First-principles data

Calculations on the reaction O-H* + Ge2H6 → O-GeH3* + GeH4 on dried a-SiO2 with strained, exposed Si sites and 1.4 free OH/nm² (A = 1.45 nm² per cell) with HSE06-D3(BJ)//r²SCAN+rVV10 (remark: r2SCAN+rVV10 missed its lab check on barriers; one patch of a glass that a learned potential made; the slab has a lower form) yield a reaction barrier from the adsorbed state of 2.22 eV and an ETS relative to the separated reactants of 1.54 eV.